Computed values

1. rutile SnO2, N_O-Zn_Sn, charge -2, spin 1/2, about C2v symmetry: r2SCAN on HSE06 geometries net unpaired spin on all nitrogen atoms combined 0.93 electrons, net unpaired spin on all oxygen atoms combined 0.08 electrons, net unpaired spin on all tin atoms combined -0.01 electrons, net unpaired spin on all zinc atoms combined 0.00 electrons